DFT results

Within ωB97M-V//ωB97X-D3(BJ), the gas-phase dissociative ionization e⁻ + Hf(NH2)(NMe2)2 → Hf(NH2)(NMe2) + NMe2⁺ + 2 e⁻ (remark: not checked against measurements; a ground state's spin is unsure; the ion is taken intact, though it has a lower isomer) is found to have an Eth (thermochemical, 0 K) of 12.51 eV.

the gas-phase EI fragmentation pathway RhH(PF3)3 + e⁻ → [RhH(PF3)2]⁺ + PF3 + 2e⁻ was studied in PBE0-D3(BJ)//ωB97X-D3(BJ) (remark: not checked against measurements), where its Eth (thermochemical, 0 K) equals 9.71 eV.

Pca2₁ Hf0.5Zr0.5O2 with 3.12% Pb on cation sites, compensated by vacancies on 1.56% of O sites (stress-free cell, one SQS of composition Zr16Hf15PbO63, uniform +P to -P reversal, polar ↔ spacer layers) was studied in PBEsol (remark: the same calculation in r2SCAN+rVV10 missed its lab check; another path to the same state is lower; real films switch at far lower fields), where its homogeneous-switching coercive field from the path's steepest slope, forward equals 15.5 MV/cm and its intrinsic Ec from the steepest slope of the path (backward) equals 13.2 MV/cm.

the isolated neutral V–La diatomic system (for the lowest-energy unrestricted determinant found) was studied in scalar-relativistic r2SCAN, where its twice the total spin projection (2S_z) at 0.3 Å equals 0.00, its twice the total spin projection (2S_z) at 0.35 Å equals 0.00, its twice the total spin projection (2S_z) at 0.4 Å equals 4, its twice the total spin projection (2S_z) at 0.45 Å equals 0.00, its twice the total spin projection (2S_z) at 0.5 Å equals 0.00 and its twice the total spin projection (2S_z) at 0.6 Å equals 0.00.